alpha-quartz SiO2 in P3221, B on Si's site next to interstitial H, charge -1, spin 1/2, about C1 symmetry, nucleus: O with 2 Si at 1.61 Å, 2.43 Å from the atom with the most spin | DD-PBE0 on HSE06 geometries (remark: this charge is never the stable one) | ¹⁷O A_iso -13.2 MHz | A_dip(¹⁷O) (A∥ = A_iso + 2A_dip) -3.59 MHz | C_Q(¹⁷O) -5.55 MHz | N↑ − N↓ in the atom's Voronoi cell 0.019 electrons
monoclinic HfO2 in P21/c, Au on Hf's site, charge +2, spin 1/2, about C1 symmetry, nucleus: O with 1 Au at 2.01 Å and 2 Hf at 2.16 to 2.22 Å, 2.64 Å from the atom with the most spin | HSE06 | ¹⁷O A_iso -5.78 MHz | A_dip(¹⁷O) (A∥ = A_iso + 2A_dip) -5.82 MHz | C_Q(¹⁷O) -11.1 MHz | electric field gradient asymmetry parameter 0.39 | N↑ − N↓ in the atom's Voronoi cell 0.032 electrons | site-projected net spin of s character (PAW sphere) 0.001 electrons